Simulation summary

We ran LDA on zirconium-site indium in WC-type zirconium monotelluride (1 in 18) (remark: doubtful: it includes the strain energy of another functional's geometry) and found that its energy of substitution is 3.0 eV. We ran r2SCAN on silicon-site boron (next to 3 Ge and 1 Sn) in GeSi2Sn (R-3m, rhombohedral) (1 in 16) and found that its energy of substitution is 1.2 eV. When tantalum-site antimony (site 2 of 2) in NbS8Ta2W (P3m1, trigonal) (1 in 6) is calculated with MACE-MPA-0 (machine-learned potential) (remark: doubtful: it includes the strain energy of another functional's geometry), the energy of substitution is 4.3 eV. When mercury-site bismuth in HgSe3Zn2 (Cc, monoclinic) (1 in 6) is calculated with OFR2 (remark: doubtful: it includes the strain energy of another functional's geometry), the energy of substitution is 1.3 eV. When Cd substituting for Mg in MgNi4P2 (P42/mnm) (1 in 4) is calculated with PBEsol, the energy of substitution is 1.6 eV. We ran r2SCAN on indium-site tin in Co2InIr2Ti2Zn (P-4m2, tetragonal) (1 in 4) and found that its energy of substitution is -0.4 eV. We ran HSE06 on tungsten-site molybdenum in Ta6TiW (Pm-3, cubic) (1 in 4) and found that its energy of substitution is 0.0 eV. When Pb substituting for In (site 1 of 5) in In5GaP4Sb2 (Pm) (1 in 10) is calculated with PBEsol, the energy of substitution is 1.2 eV. When Ni substituting for As in BaSbAs (P3m1) (1 in 9) is calculated with optB88-vdW (remark: doubtful: it includes the strain energy of another functional's geometry), the energy of substitution is 0.7 eV. When oxygen-site fluorine (next to 1 Ga and 1 Nb) in Ba2GaNbO6 (P4/mmm, tetragonal) (1 in 24) is calculated with SevenNet-l3i5 (machine-learned potential), the energy of substitution is -1.2 eV. When rhodium-site palladium in NbNi2Rh (Pmmn, orthorhombic) (1 in 8) is calculated with PET-MAD-S 1.6 (machine-learned potential), the energy of substitution is 0.3 eV. When Ag substituting for Au (14-fold site) in Ca4Au3Sb (I4/mmm) (1 in 12) is calculated with r2SCAN, the energy of substitution is 0.9 eV. When zinc-site cadmium (site 5 of 5) in Mg3S7SeZn5 (P3m1, trigonal) (1 in 15) is calculated with PET-OMat-S (machine-learned potential), the energy of substitution is 0.3 eV. When gallium-site tin in GaPd5Y (P4/mmm, tetragonal) (1 in 4) is calculated with r2SCAN+SOC, the energy of substitution is 0.2 eV. When cobalt-site ruthenium in AlCo4Fe3 (P4/mmm, tetragonal) (1 in 16) is calculated with PBEsol, the energy of substitution is 0.5 eV. When copper-site zinc in AgCuLaY (P4mm, tetragonal) (1 in 8) is calculated with vdW-DF2 (remark: doubtful: it includes the strain energy of another functional's geometry), the energy of substitution is -0.2 eV. When niobium-site titanium in eta-carbide CCr3Nb3 (1 in 12) is calculated with PBEsol, the energy of substitution is -0.2 eV. When nickel-site platinum (site 1 of 2) in CuGeNi6 (P-6m2, hexagonal) (1 in 18) is calculated with PBEsol, the energy of substitution is 0.0 eV. We ran LDA on indium-site tin (site 2 of 3) in BiIn3Se6 (P2_1/m, monoclinic) (1 in 12) (remark: doubtful: it includes the strain energy of another functional's geometry) and found that its energy of substitution is 0.8 eV. We ran r2SCAN on sulfur-site selenium (next to 1 Mo and 2 W) in a sheet of MoS2Te2W (1 in 12) and found that its energy of substitution is 0.3 eV. We ran r2SCAN on titanium-site niobium in MgPdTi (P4/nmm, tetragonal) (1 in 8) and found that its energy of substitution is 0.4 eV. We ran PET-OMAD-S (machine-learned potential) on indium-site germanium (site 1 of 2) in AlAs4GaIn2 (P3m1, trigonal) (1 in 8) and found that its energy of substitution is 0.5 eV. We ran BEEF-vdW on platinum-site gold in Ba4Pd2Pt (I-42d, tetragonal) (1 in 4) (remark: doubtful: it includes the strain energy of another functional's geometry) and found that its energy of substitution is 0.2 eV. When tin-site indium in Sn2Ta5V (P-4m2, tetragonal) (1 in 8) is calculated with r2SCAN, the energy of substitution is 0.7 eV.